Simulation summary

Compound & System & Method & Remark & Result \\
\hline
amorphous InGaZnO4 & O atom (neighbours Ga at 1.83 Å (which has 4 O), Zn at 1.89 Å (4 O), Zn at 2.20 Å (4 O), In at 2.30 Å (6 O); 2.82 Å from the defect) at an O vacancy holding two H (charge +1; as two H on metals; the missing O was bonded to 1 Ga and 2 Zn; nearest metals Zn at 1.7 Å, Zn at 2.6 Å, Ga at 3.5 Å, Zn at 3.5 Å and Zn at 3.5 Å) & r²SCAN & a learned potential made the glass; this form is never the stable one in HSE06 & local s spin magnetization inside the PAW sphere 0.003 electrons; p component of the local spin magnetization in the PAW sphere 0.039 electrons \\
amorphous mixed oxide of indium, gallium and zinc in the atomic proportions 3:1:2 & O atom (neighbours Ga at 1.80 Å (which has 4 O), Zn at 1.89 Å (3 O), Zn at 2.05 Å (4 O); 2.66 Å from the defect) at an O vacancy holding two H (charge +1; as two H on metals; the missing O was bonded to 2 In, 1 Ga and 1 Zn; nearest metals In at 2.1 Å, In at 2.1 Å, Ga at 2.3 Å, Zn at 2.8 Å and Ga at 3.3 Å) & LAK on r2SCAN geometries & a learned potential made the glass; this form is never the stable one in HSE06 & local s spin magnetization inside the PAW sphere 0.003 electrons; p component of the local spin magnetization in the PAW sphere 0.093 electrons \\
amorphous mixed oxide of indium, gallium and zinc in the atomic proportions 1:4:1 & In atom (neighbours O at 2.15, 2.16, 2.17, 2.23, 2.26 and 2.34 Å; nearest metal Ga at 3.10 Å; 4.9 Å from the defect) at an O vacancy holding one H (charge 0; as H on metal; the missing O was bonded to 2 Ga and 1 Zn; nearest metals Ga at 1.7 Å, Ga at 2.0 Å, Zn at 2.2 Å, Ga at 3.3 Å and Ga at 3.3 Å) & r²SCAN & a learned potential made the glass; it may ionize in a larger cell; this form is never the stable one in HSE06 & local s spin magnetization inside the PAW sphere 0.010 electrons; p component of the local spin magnetization in the PAW sphere 0.002 electrons; d-orbital spin population in the atom's PAW sphere 0.000 electrons \\
amorphous In-Ga-Zn oxide (In:Ga:Zn = 2:1:1) & O atom (neighbours Zn at 1.97 Å (which has 4 O), In at 2.26 Å (5 O), In at 2.26 Å (4 O), In at 2.27 Å (6 O); 3.41 Å from the defect) at an O vacancy (charge +1; the missing O was bonded to 2 In and 1 Ga; nearest metals In at 1.9 Å, Ga at 2.2 Å, In at 2.2 Å, Zn at 3.8 Å and In at 3.9 Å) & r²SCAN & a learned potential made the glass; this form is never the stable one in HSE06 & local s spin magnetization inside the PAW sphere 0.003 electrons; p component of the local spin magnetization in the PAW sphere 0.051 electrons \\
amorphous mixed oxide of indium, gallium and zinc in the atomic proportions 2:3:1 & O atom (neighbours Ga at 1.82 Å (which has 3 O), Ga at 1.85 Å (4 O), Zn at 1.95 Å (4 O); 3.03 Å from the defect) at an O vacancy (charge +1; the missing O was bonded to 2 In and 2 Ga; nearest metals Ga at 1.9 Å, In at 2.3 Å, Ga at 2.5 Å, In at 2.8 Å and In at 3.6 Å) & LAK on r2SCAN geometries & a learned potential made the glass; it may ionize in a larger cell; this form is never the stable one in HSE06 & local s spin magnetization inside the PAW sphere 0.004 electrons; p component of the local spin magnetization in the PAW sphere 0.040 electrons \\
amorphous mixed oxide of indium, gallium and zinc in the atomic proportions 1:3:6 & In atom (neighbours O at 2.09, 2.09, 2.16, 2.24, 2.24 and 2.29 Å; nearest metal Ga at 3.02 Å; 4.97 Å from the defect) at an O vacancy holding one H (charge 0; as H on metal; the missing O was bonded to 1 Ga and 2 Zn; nearest metals Ga at 1.7 Å, Zn at 1.8 Å, Zn at 2.2 Å, Zn at 2.6 Å and Ga at 3.2 Å) & HSE06 on r2SCAN geometries & a learned potential made the glass; this form is never the stable one in HSE06 & local s spin magnetization inside the PAW sphere 0.003 electrons; p component of the local spin magnetization in the PAW sphere 0.002 electrons; d-orbital spin population in the atom's PAW sphere 0.001 electrons \\
amorphous In-Zn mixed oxide with a molar In-to-Zn ratio of 1:2 & O atom (neighbours Zn at 2.00 Å (which has 4 O), Zn at 2.00 Å (4 O), Zn at 2.05 Å (4 O), In at 2.13 Å (3 O); 4.17 Å from the defect) at an O vacancy holding one H (charge 0; as H on metal; the missing O was bonded to 3 Zn; nearest metals Zn at 1.6 Å, Zn at 1.7 Å, Zn at 2.8 Å, Zn at 3.1 Å and In at 3.2 Å) & HSE06 on r2SCAN geometries & a learned potential made the glass; this form is never the stable one in HSE06 & local s spin magnetization inside the PAW sphere 0.005 electrons; p component of the local spin magnetization in the PAW sphere 0.067 electrons \\
amorphous In-Ga mixed oxide with a molar In-to-Ga ratio of 1:2 & H atom (neighbours Ga at 1.67 Å (which has 4 O), In at 2.04 Å (5 O); nearest O at 2.48 and 2.49 Å) at an O vacancy holding one H (charge 0; as H on metal; the missing O was bonded to 3 In and 1 Ga; nearest metals Ga at 1.8 Å, In at 2.2 Å, In at 2.4 Å, In at 2.8 Å and Ga at 3.0 Å) & LAK on r2SCAN geometries & a learned potential made the glass; this form is never the stable one in HSE06 & local s spin magnetization inside the PAW sphere 0.006 electrons \\
amorphous mixed oxide of indium, gallium and zinc in the atomic proportions 5:1:6 & O atom (neighbours Zn at 1.92 Å (which has 4 O), In at 2.05 Å (6 O), Zn at 2.11 Å (4 O), In at 2.22 Å (6 O); 2.54 Å from the defect) at interstitial H (charge 0; as H on metal; nearest metals Zn at 1.7 Å, In at 2.3 Å, In at 2.5 Å, In at 3.1 Å and Zn at 3.2 Å) & r²SCAN & a learned potential made the glass; the structure isn't a minimum in HSE06; this form is never the stable one in HSE06 & local s spin magnetization inside the PAW sphere 0.003 electrons; p component of the local spin magnetization in the PAW sphere 0.086 electrons \\
amorphous Ga-Zn oxide (Ga:Zn = 2:1) & O atom (neighbours Ga at 1.89 Å (which has 4 O), Ga at 1.90 Å (3 O), Ga at 2.05 Å (6 O), Ga at 2.34 Å (5 O); 3.51 Å from the defect) at an O vacancy holding one H (charge 0; as H on metal; the missing O was bonded to 3 Ga; nearest metals Ga at 1.6 Å, Ga at 2.1 Å, Ga at 2.1 Å, Zn at 3.4 Å and Ga at 3.5 Å) & r²SCAN & a learned potential made the glass; this form is never the stable one in HSE06 & local s spin magnetization inside the PAW sphere 0.004 electrons; p component of the local spin magnetization in the PAW sphere 0.041 electrons \\
amorphous mixed oxide of indium, gallium and zinc in the atomic proportions 1:3:2 & O atom (neighbours Ga at 1.80 Å (which has 4 O), Zn at 1.94 Å (5 O), Zn at 1.95 Å (4 O); 2.33 Å from the defect) at interstitial H (charge 0; as H on metal; nearest metals Zn at 1.9 Å, Zn at 2.5 Å, Ga at 2.5 Å, Zn at 2.7 Å and Ga at 3.0 Å) & LAK on r2SCAN geometries & a learned potential made the glass; the structure isn't a minimum in HSE06; this form is never the stable one in HSE06 & local s spin magnetization inside the PAW sphere 0.004 electrons; p component of the local spin magnetization in the PAW sphere 0.109 electrons \\
amorphous mixed oxide of indium, gallium and zinc in the atomic proportions 3:2:1 & In atom (neighbours O at 2.04, 2.07, 2.07 and 2.08 Å; nearest metal Ga at 3.34 Å; 4.24 Å from the defect) at an O vacancy holding one H (charge 0; as H on metal; the missing O was bonded to 3 In; nearest metals In at 2.0 Å, In at 2.3 Å, In at 2.5 Å, In at 3.0 Å and In at 3.5 Å) & r²SCAN & a learned potential made the glass; it may ionize in a larger cell; this form is never the stable one in HSE06 & local s spin magnetization inside the PAW sphere 0.003 electrons; p component of the local spin magnetization in the PAW sphere 0.000 electrons; d-orbital spin population in the atom's PAW sphere 0.000 electrons \\
amorphous Ga-Zn mixed oxide with a molar Ga-to-Zn ratio of 5:1 & Ga atom (neighbours O at 1.88, 1.88, 1.92, 1.93 and 2.14 Å; nearest metal Ga at 2.85 Å; 4.86 Å from the defect) at an O vacancy (charge +1; the missing O was bonded to 3 Ga; nearest metals Ga at 1.6 Å, Ga at 2.3 Å, Ga at 2.5 Å, Ga at 2.9 Å and Ga at 3.3 Å) & r²SCAN & a learned potential made the glass; it may ionize in a larger cell; this form is never the stable one in HSE06 & local s spin magnetization inside the PAW sphere 0.004 electrons; p component of the local spin magnetization in the PAW sphere 0.001 electrons; d-orbital spin population in the atom's PAW sphere 0.001 electrons \\
amorphous mixed oxide of indium, gallium and zinc in the atomic proportions 1:2:1 & O atom (neighbours Ga at 1.86 Å (which has 4 O), Ga at 1.88 Å (4 O), Zn at 2.11 Å (4 O); 2.43 Å from the defect) at interstitial H (charge 0; as H on metal; nearest metals Zn at 1.8 Å, Ga at 2.5 Å, Ga at 2.9 Å, Ga at 3.0 Å and Ga at 3.1 Å) & HSE06 on r2SCAN geometries & a learned potential made the glass; this form is never the stable one in HSE06 & local s spin magnetization inside the PAW sphere 0.005 electrons; p component of the local spin magnetization in the PAW sphere 0.060 electrons \\
amorphous In-Ga-Zn oxide (In:Ga:Zn = 2:1:3) & Ga atom (neighbours O at 1.80, 1.85 and 1.89 Å; nearest metal Zn at 2.73 Å; 2.25 Å from the defect) with the most spin in its sphere at an O vacancy holding one H (charge 0; as H on metal; the missing O was bonded to 2 In, 1 Ga and 1 Zn; nearest metals Zn at 2.1 Å, In at 2.2 Å, In at 2.2 Å, Ga at 2.2 Å and Zn at 3.4 Å) & HSE06 on r2SCAN geometries & a learned potential made the glass; this form is never the stable one in HSE06 & local s spin magnetization inside the PAW sphere 0.055 electrons; p component of the local spin magnetization in the PAW sphere 0.092 electrons; d-orbital spin population in the atom's PAW sphere 0.011 electrons \\
amorphous In-Zn mixed oxide with a molar In-to-Zn ratio of 1:5 & O atom (neighbours Zn at 2.02 Å (which has 4 O), Zn at 2.11 Å (3 O), In at 2.21 Å (5 O), In at 2.29 Å (5 O); 2.33 Å from the defect) at an O vacancy (charge +1; the missing O was bonded to 1 In and 3 Zn; nearest metals Zn at 1.7 Å, Zn at 2.3 Å, Zn at 2.4 Å, In at 2.6 Å and Zn at 3.3 Å) & HSE06 on r2SCAN geometries & a learned potential made the glass; this form is never the stable one in HSE06 & local s spin magnetization inside the PAW sphere 0.010 electrons; p component of the local spin magnetization in the PAW sphere 0.085 electrons \\
amorphous In-Ga mixed oxide with a molar In-to-Ga ratio of 1:1 & O atom (neighbours Ga at 1.89 Å (which has 4 O), Ga at 1.91 Å (3 O), Ga at 2.02 Å (5 O); 3.48 Å from the defect) at an O vacancy (charge +1; the missing O was bonded to 3 Ga; nearest metals Ga at 2.0 Å, Ga at 2.0 Å, Ga at 2.4 Å, In at 3.4 Å and Ga at 3.7 Å) & LAK on r2SCAN geometries & a learned potential made the glass; it may ionize in a larger cell; this form is never the stable one in HSE06 & local s spin magnetization inside the PAW sphere 0.006 electrons; p component of the local spin magnetization in the PAW sphere 0.042 electrons \\
amorphous mixed oxide of indium, gallium and zinc in the atomic proportions 4:2:3 & O atom (neighbours Zn at 1.99 Å (which has 4 O), In at 2.06 Å (4 O), In at 2.18 Å (6 O), In at 2.18 Å (6 O); 3.22 Å from the defect) at an O vacancy (charge +1; the missing O was bonded to 3 In and 1 Zn; nearest metals Zn at 2.0 Å, In at 2.1 Å, In at 2.6 Å, In at 3.1 Å and Zn at 3.6 Å) & LAK on r2SCAN geometries & a learned potential made the glass; it may ionize in a larger cell; this form is never the stable one in HSE06 & local s spin magnetization inside the PAW sphere 0.004 electrons; p component of the local spin magnetization in the PAW sphere 0.037 electrons \\
amorphous In-Ga-Zn oxide (In:Ga:Zn = 3:1:1) & H atom (neighbours In at 1.77 Å (which has 4 O), Ga at 2.02 Å (4 O); nearest O at 2.36 and 2.60 Å) at an O vacancy holding two H (charge +1; as two H on metals; the missing O was bonded to 1 In and 3 Zn; nearest metals Zn at 2.0 Å, Zn at 2.1 Å, In at 2.2 Å, Zn at 2.8 Å and Zn at 3.3 Å) & r²SCAN & a learned potential made the glass; the structure isn't a minimum in HSE06; this form is never the stable one in HSE06 & local s spin magnetization inside the PAW sphere 0.039 electrons \\
amorphous Ga-Zn mixed oxide with a molar Ga-to-Zn ratio of 1:1 & O atom (neighbours Ga at 1.79 Å (which has 4 O), Zn at 1.93 Å (3 O), Zn at 1.96 Å (4 O); 3.35 Å from the defect) at an O vacancy (charge +1; the missing O was bonded to 4 Zn; nearest metals Zn at 1.9 Å, Zn at 1.9 Å, Zn at 2.1 Å, Zn at 2.8 Å and Ga at 3.3 Å) & r²SCAN & a learned potential made the glass; this form is never the stable one in HSE06 & local s spin magnetization inside the PAW sphere 0.005 electrons; p component of the local spin magnetization in the PAW sphere 0.050 electrons \\
amorphous In-Zn oxide (In:Zn = 1:1) & In atom (neighbours O at 2.08, 2.14, 2.16, 2.17 and 2.19 Å; H at 2.43 Å; nearest metal Zn at 3.05 Å; 2.43 Å from the defect) at interstitial H (charge 0; as H on metal; nearest metals Zn at 1.7 Å, Zn at 1.8 Å, In at 2.4 Å, Zn at 3.2 Å and In at 3.3 Å) & r²SCAN & a learned potential made the glass; the structure isn't a minimum in HSE06; this form is never the stable one in HSE06 & local s spin magnetization inside the PAW sphere -0.002 electrons; p component of the local spin magnetization in the PAW sphere -0.002 electrons; d-orbital spin population in the atom's PAW sphere 0.002 electrons \\
amorphous Ga-Zn mixed oxide with a molar Ga-to-Zn ratio of 1:2 & H atom (neighbours Ga at 1.69 Å (which has 3 O), Zn at 1.71 Å (3 O); nearest O at 2.73 and 2.81 Å) at an O vacancy holding one H (charge 0; as H on metal; the missing O was bonded to 2 Ga and 1 Zn; nearest metals Zn at 1.6 Å, Ga at 1.8 Å, Zn at 3.0 Å, Ga at 3.0 Å and Zn at 3.4 Å) & HSE06 on r2SCAN geometries & a learned potential made the glass; this form is never the stable one in HSE06 & local s spin magnetization inside the PAW sphere 0.000 electrons \\
amorphous Ga2O3 & O atom (neighbours Ga at 1.90 Å (which has 4 O), Ga at 1.99 Å (4 O), Ga at 2.08 Å (6 O), Ga at 2.09 Å (5 O); 2.26 Å from the defect) at an O vacancy (charge +1; the missing O was bonded to 3 Ga; nearest metals Ga at 1.7 Å, Ga at 1.9 Å, Ga at 2.0 Å, Ga at 3.1 Å and Ga at 3.4 Å) & LAK on r2SCAN geometries & a learned potential made the glass; this form is never the stable one in HSE06 & local s spin magnetization inside the PAW sphere 0.016 electrons; p component of the local spin magnetization in the PAW sphere 0.097 electrons \\
amorphous mixed oxide of indium, gallium and zinc in the atomic proportions 4:1:1 & Zn atom (neighbours O at 1.93, 1.98, 2.01 and 2.08 Å; H at 1.70 Å; nearest metal In at 2.92 Å; 1.7 Å from the defect) at interstitial H (charge 0; as H on metal; nearest metals Zn at 1.7 Å, In at 2.5 Å, In at 2.7 Å, Zn at 2.9 Å and In at 3.1 Å) & r²SCAN & a learned potential made the glass; the structure isn't a minimum in HSE06; this form is never the stable one in HSE06 & local s spin magnetization inside the PAW sphere -0.012 electrons; p component of the local spin magnetization in the PAW sphere -0.001 electrons; d-orbital spin population in the atom's PAW sphere 0.073 electrons \\
amorphous mixed oxide of indium, gallium and zinc in the atomic proportions 5:1:3 & O atom (neighbours In at 2.12 Å (which has 6 O), In at 2.12 Å (4 O), In at 2.14 Å (4 O), In at 2.23 Å (6 O); 2.61 Å from the defect) at an O vacancy (charge +1; the missing O was bonded to 4 In; nearest metals In at 2.0 Å, In at 2.3 Å, In at 2.4 Å, In at 2.6 Å and In at 3.7 Å) & HSE06 on r2SCAN geometries & a learned potential made the glass; it may ionize in a larger cell; this form is never the stable one in HSE06 & local s spin magnetization inside the PAW sphere 0.008 electrons; p component of the local spin magnetization in the PAW sphere 0.060 electrons \\
amorphous In-Zn oxide (In:Zn = 2:1) & In atom (neighbours O at 2.14, 2.14, 2.19, 2.19, 2.20 and 2.31 Å; nearest metal Zn at 3.03 Å; 4.34 Å from the defect) at an O vacancy (charge +1; the missing O was bonded to 3 In; nearest metals In at 1.8 Å, In at 2.3 Å, In at 3.4 Å, In at 3.6 Å and In at 3.7 Å) & LAK on r2SCAN geometries & a learned potential made the glass; it may ionize in a larger cell; this form is never the stable one in HSE06 & local s spin magnetization inside the PAW sphere 0.003 electrons; p component of the local spin magnetization in the PAW sphere 0.002 electrons; d-orbital spin population in the atom's PAW sphere 0.001 electrons \\
amorphous mixed oxide of indium, gallium and zinc in the atomic proportions 1:1:2 & Zn atom (neighbours O at 1.84, 1.85 and 2.06 Å; nearest metal In at 2.81 Å; 1.91 Å from the defect) at an O vacancy (charge +1; the missing O was bonded to 3 In and 1 Zn; nearest metals Zn at 1.9 Å, In at 2.1 Å, In at 2.4 Å, In at 2.7 Å and Zn at 3.6 Å) & r²SCAN & a learned potential made the glass; it may ionize in a larger cell; this form is never the stable one in HSE06 & local s spin magnetization inside the PAW sphere 0.007 electrons; p component of the local spin magnetization in the PAW sphere 0.018 electrons; d-orbital spin population in the atom's PAW sphere 0.024 electrons \\
amorphous Ga-Zn mixed oxide with a molar Ga-to-Zn ratio of 1:5 & O atom (neighbours Ga at 1.80 Å (which has 3 O), Zn at 1.94 Å (4 O), Zn at 2.00 Å (5 O); 3.05 Å from the defect) at an O vacancy (charge +1; the missing O was bonded to 2 Ga and 1 Zn; nearest metals Ga at 1.4 Å, Ga at 1.7 Å, Zn at 2.6 Å, Zn at 3.1 Å and Zn at 3.2 Å) & HSE06 on r2SCAN geometries & a learned potential made the glass; the structure isn't a minimum in HSE06; this form is never the stable one in HSE06 & local s spin magnetization inside the PAW sphere 0.003 electrons; p component of the local spin magnetization in the PAW sphere 0.064 electrons \\